According to r2SCAN+rVV10, the band of the Ge-O stretch of OH bonded to Ge (one mode per cell) at the reacting site before the step Ge-O-H* + Hf(NMe2)4 → Ge-O-Hf(NMe2)3* + HNMe2 (earlier: GeCl4 binds at O-H and loses Cl as HCl, then H2O replaces the grafted group's Cl with OH, releasing HCl (three times)) on α-cristobalite SiO₂(101) with a single-silanol density of 4.9 nm⁻² (1.6 nm² surface cell) (remark: such values missed their lab check in r2SCAN+rVV10) has an ω_harm of 732 1/cm and a harmonic frequency with H replaced by D of 719 1/cm.